We ran r2SCAN on the V_W–O complex in W₂C in P3̄1m, trigonal (remark: not checked against measurements) and found that its log10 of the vacancy concentration per host atom required to trap 50% of the O at 100 °C is -18.4, its log10 of the vacancy concentration per host atom required to trap 50% of the O at 400 °C is -10.3 and its log10 of the vacancy concentration per host atom required to trap 50% of the O at 800 °C is -6.6.